Q: What does r2SCAN give for Na$_{5}$TlF$_{6}$ (space group #12)?
A: The energy above the convex hull is 63 meV atom⁻¹, the cohesive energy is 3.77 eV per atom, the density ρ is 4.31 g cm⁻³ and the formation energy E$_{f}$ calculated with spin–orbit coupling (SOC) is -2.696 eV per atom.

Task: estimate the r2SCAN result for Mn$_{2}$Co$_{5}$SiB$_{2}$ (space group #127).
Answer: N(E$_{F}$) 0.41 per eV per atom

Q: What does r2SCAN give for YNiGa (space group Pnma)?
A: The mean Y Bader volume is 15.4 Å^3, the mean Ni Bader volume is 18.7 Å^3 and the mean Ga Bader volume is 19.4 Å^3.

Q: What does HSE06 give for SrMoF6 (space group P312)?
A: The calculated energy band gap is 2.29 eV.